Simulation summary

PBEsol run on CoPt₈(100) surface (I4/mmm, no. 139), 16.5 Å film finished: average nearest-neighbour interatomic distance = 2.669 Å, extent of the slab's atomic coordinates along the surface normal = 14.91 Å, minimum nearest-neighbour distance = 2.602 Å
vdW-DF3-opt2 run on BaSrZnAl (R3m), (11-20) surface, 8.9 Å film finished: electron work function = 3.04 eV
HSE06 run on Pd4Cu3Al2 (P-3m1), (10-11) surface, 9.9 Å film finished: calculated band gap Eg = 0.00 eV
HSE06 run on ZrCuAl (P6̄m2, no. 187) finished: calculated band gap Eg = 0.00 eV
HSE06 run on LaInZnSe₃ (P2₁/m, no. 11) finished: mean nearest-neighbour distance of Se = 2.651 Å
LDA run on ordered In₀.₈₇₅Ga₀.₁₂₅Te (C2, no. 5), neutral In vacancy (site 4 of 5), 32-atom cell, from the pure elements (remark: doubtful: it includes the strain energy of another functional's geometry) finished: formation energy E_f = 0.40 eV
HSE03 run on YIrGa(001) surface (Pnma, no. 62), 11.5 Å film finished: electron work function = 2.96 eV
HSE06 run on distrontium cuprate (Immm, no. 71), Bi substituting for Cu, 1 in 5 finished: substitution energy E_sub = 0.97 eV